Q: What does SevenNet-l3i5 (machine-learned potential) give for Lu2PtO2 [I4/mmm]?
A: The B0 is 81 GPa.

Q: What does GGA-PBEsol give for monoclinic Hf₄ZrTiN₄ [P2/m, monoclinic]?
A: The B0 is 210 GPa.

Q: What does GGA-PBEsol give for AuCu2Sn [Amm2]?
A: The B0 is 120 GPa.

Q: What does EAM (force field) give for orthorhombic Ag₃Al₅ [Fmm2, orthorhombic]?
A: The B0 is 103 GPa.

Q: What does MACE-MPA-0 (machine-learned potential) give for orthorhombic ScAuOSe [Cmme, orthorhombic]?
A: The B0 is 69 GPa.

Task: estimate the MACE-MPA-0 (machine-learned potential) result for tetragonal SrY₂Ag₂Au [I4mm, tetragonal].
Answer: B0 49 GPa

Q: What does PET-MAD-S 1.6 (machine-learned potential) give for hexagonal TaPdGe [P6₃mc, hexagonal]?
A: The B0 is 165 GPa.

Q: What does GGA-PBEsol give for monoclinic ordered CaGa₁.₅Al₀.₅ [Cm, monoclinic]?
A: The B0 is 55 GPa.

Q: What does PET-OMat-S (machine-learned potential) give for orthorhombic BaSrMg₂SeS₃ [Pmm2, orthorhombic]?
A: The B0 is 47 GPa.

Task: estimate the HSE06 hybrid DFT result for orthorhombic MnIrPtAu [Pmmm, orthorhombic] (remark: not the ground state).
Answer: B0 202 GPa

Q: What does GGA-PBEsol give for rhombohedral K₂ScTlI₆ [R3, rhombohedral]?
A: The B0 is 13 GPa.

Q: What does GGA-PBEsol give for trigonal ZrTaN₂ [P3̄m1, trigonal]?
A: The B0 is 289 GPa.